Calculated properties

According to vdW-DF-cx, the point defect Mo_S[0] in 2H-moly disulfide (P6₃/mmc, No. 194) (supercell size: 24 atoms) (remark: doubtful) has a net spin magnetic moment per cell of 2 Bohr magnetons.
According to PBEsol, the (100) surface of TiSi (Cmmm) (7.2 Å film) has a surface formation energy of 1.76 J m⁻².
According to PBEsol, the (112̄0) surface of AuSbTe₂ (R3m, No. 160) (d_slab = 8.3 Å) has a surface formation energy of 0.49 J m⁻².
At the HSE06 level, hexagonal perovskite rubidium nickel trichloride shows a calculated energy band gap of 4.15 eV.
According to SevenNet-0 (machine-learned potential), the (0 1 0) surface of CrNb₂CN₂ (Imm2, No. 44) (d_slab = 6.5 Å) has a surface formation energy of 0.89 J m⁻².
At the HSE06@PBE level, N substituting for O in InAlO3 (R-3) (1 in 24) shows a calculated largest gap near EF of 2.401 eV, a calculated E_LUMO − E_HOMO of 2.401 eV, a net spin magnetic moment per cell of 1 Bohr magnetons and a largest single-site spin moment (m_max) of 0.265 Bohr magnetons.
According to PBEsol, the (0 1 0) surface of Ga₂AlAs₃ (Imm2, No. 44) (d_slab = 12.1 Å) has an IP of 5.12 eV.
According to LDA, the (1 0 0) surface of InAlP₂ (P4̄m2, No. 115) (d_slab = 10.0 Å) has an IP of 5.45 eV.
According to PBE, Li₂N₂S₃O₃ (C2, No. 5) (remark: doubtful: it includes the strain energy of another functional's geometry) has an E_form of -0.37 eV per atom.
At the PBE level, the (0 1 0) surface of Cd₃Zn₂S₂Se₃ (Cm, No. 8) (d_slab = 8.3 Å) shows a ⟨dNN⟩ of 2.428 angstrom, a separation of the film's two opposite outermost atomic planes of 6.826 angstrom and a shortest nearest-neighbor distance of 2.281 angstrom.
According to PBEsol, the point defect La_Ba in rhombohedral barium metatitanate (doped with 14.3% lanthanum) has a cell parameter a of 5.617 angstrom, a cell parameter along the c axis of 6.881 angstrom, a mean distance between the dopant and its 12 nearest neighbours of 2.732 angstrom and a relative change in volume per atom of -2.497 %.
At the PBEsol level, Al₂MnCu (P4/mmm, No. 123) shows a largest single-site spin moment (m_max) of 2.054 Bohr magnetons.
According to r²SCAN, the point defect S_Br in Sr₂BN₂Br (R3̄m, No. 166) (1 of 4 replaced) has a calculated largest gap near EF of 3.046 eV and a calculated E_LUMO − E_HOMO of 0.000 eV.
At the PBE+D3(BJ) level, the point defect Se_Te[0] in Hf₂Se₃Te (P3m1, No. 156) (relative to the pure elements, supercell of 24 atoms) shows a formation energy E_f of -0.79 eV.
According to PBE, Ni₂AsSb (P6̄m2, No. 187) has a DOS near EF (about ±0.4 eV) of 0.578 states/eV per atom.
At the r2SCAN+rVV10 level, the point defect Al_Mg (site 2 of 3) in MgSnO₂ (Pm, No. 6) (1 of 6 replaced) (remark: doubtful) shows a net spin magnetic moment per cell of 0.500 Bohr magnetons and a largest single-site spin moment (m_max) of 0.037 Bohr magnetons.
According to LDA, Au3In (Pmmn) has a DOS near EF (about ±0.2 eV) of 0.306 states/eV per atom.
According to PBEsol, the (1 0 0) surface of CoP₂ (cobalt diphosphide) (P2₁/c, No. 14) (d_slab = 10.1 Å) has a conduction band minimum below the vacuum level of 5.16 eV.
According to r²SCAN, the (010) surface of CrTaN2 (Cm) (4.1 Å film) (remark: not the ground state) has a DOS near EF (about ±0.2 eV) of 0.528 states/eV per atom, a degree of spin polarisation around EF of 16.67 % and a largest single-site spin moment (m_max) of 2.245 Bohr magnetons.
At the MACE-MPA-0 (machine-learned potential) level, the (1 1 0) surface of Be₂MnCo (Fm3̄m, No. 225) (d_slab = 5.6 Å) shows a surface formation energy of 2.19 J m⁻².
In experiments on unstrained CuGaTe2 (chalcopyrite, I-42d), a = 6.013, c = 11.92 Å. At the PBE level, chalcopyrite CuGaTe2 (I-42d) (under +1.6% of biaxial strain in the (001) plane) shows a cell parameter a of 6.193 angstrom and a cell parameter along the c axis of 11.95 angstrom.
At the PBE level, the (101̄0) surface of MoC (molybdenum monocarbide) (P6₃/mmc, No. 194) (d_slab = 7.5 Å) shows a surface formation energy of 2.22 J m⁻².
According to PBE, boron replacing zinc in ilmenite-type ZnGeO3 (R-3, No. 148) (1 in every 8 substituted) has a cell parameter a of 5.042 angstrom, a cell parameter along the c axis of 14.34 angstrom, a mean distance between the dopant and its 3 nearest neighbours of 1.416 angstrom and a relative change in volume per atom of 1.714 %.
According to PBEsol, the (1 0 0) surface of SnSi₃ (C2/m, No. 12) (H-terminated 6.6 Å slab) has a conduction band minimum below the vacuum level of 3.62 eV.